DFT results

According to CCSD(T)//ωB97X-D3(BJ), gaseous B(NMe2) (name: (dimethylamido)boron) (remark: not checked against measurements) has an adiabatic ionization energy of 8.42 eV.

At the ωB97M-V//ωB97X-D3(BJ) level, gaseous Ru(OMe)2 (name: dimethoxoruthenium) (remark: not checked against measurements; a ground state's spin is unsure) shows an adiabatic ionization energy of 7.70 eV.

According to PBE0-D3(BJ)//ωB97X-D3(BJ), gaseous GaHFCl (name: chlorofluorohydridogallium) (remark: not checked against measurements) has an adiabatic ionization energy of 11.41 eV, an adiabatic electron affinity of 1.17 eV and an anion vertical detachment energy of 2.36 eV.

At the ωB97M-V//ωB97X-D3(BJ) level, gaseous CH3CH2CH2NH (remark: not checked against measurements) shows an adiabatic ionization energy (the cation is rearranged) of 5.17 eV.

According to r2SCAN-D4//ωB97X-D3(BJ), gaseous GaH2I (name: dihydridoiodogallium) (remark: not checked against measurements) has an adiabatic ionization energy of 9.27 eV and an adiabatic electron affinity of 1.07 eV.

According to ωB97M-V//ωB97X-D3(BJ), gaseous TiPhCl2 (name: dichloro(phenyl)titanium) (remark: not checked against measurements) has an adiabatic ionization energy (the cation is rearranged) of 7.70 eV.

At the CCSD(T)//ωB97X-D3(BJ) level, gaseous AsH2 (name: arsenic dihydride) shows an adiabatic ionization energy of 9.35 eV.

According to CCSD(T)//ωB97X-D3(BJ), gaseous SH(OiPr) (name: hydrido(isopropoxo)sulfur) (remark: not checked against measurements; the ion is at best metastable) has an adiabatic ionization energy of 8.57 eV.